## HfTiO4 [P21212]
hybrid DFT (HSE06) results
calculated least direct gap: 4.38 eV
density: 7.19 g/cm³
energy above competing phases: 56 meV/atom
observed: HfTiO4 (Pbcn): density 7.21 g/cm³

## Ag2HgSnSe4 [I-42m]
hybrid DFT (HSE06) results
calculated least direct gap: 0.38 eV

## Cu2CdSnSe3S [Cm]
hybrid DFT (HSE06) results
calculated least direct gap: 0.74 eV
calculated band gap with spin-orbit coupling: 0.68 eV

## Bi2GeTe4 [R-3m]
hybrid DFT (HSE06) results
calculated least direct gap: 1.09 eV
observed: band gap 0.18 eV

## NdLuO3 [Pnma]
hybrid DFT (HSE06) results
remark: 4f levels left out
calculated least direct gap: 6.17 eV

## RuPS [P21/c]
hybrid DFT (HSE06) results
calculated least direct gap: 1.83 eV

## Cu2Ga2TeSe3 [C2]
hybrid DFT (HSE06) results
calculated least direct gap: 1.31 eV
calculated band gap with spin-orbit coupling: 1.21 eV
density: 5.58 g/cm³
energy above competing phases: 14 meV/atom

## Hf3SnO8 [P1]
HSEsol results
calculated least direct gap: 5.38 eV
density: 9.50 g/cm³
energy above competing phases: 36 meV/atom

## ScIn3S6 [R3]
hybrid DFT (HSE06) results
calculated least direct gap: 2.51 eV
calculated band gap with spin-orbit coupling: 2.37 eV

## Gd3ScMo6O24 [P1]
hybrid DFT (HSE06) results
calculated least direct gap: 4.64 eV
calculated band gap with spin-orbit coupling: 4.62 eV

## Cs2PdI6 [I4/mmm]
HSEsol results
calculated least direct gap: 1.66 eV
density: 5.18 g/cm³
energy above competing phases: 5 meV/atom

## RbLiSe [P4/nmm]
hybrid DFT (HSE06) results
calculated least direct gap: 3.35 eV
calculated band gap with spin-orbit coupling: 3.15 eV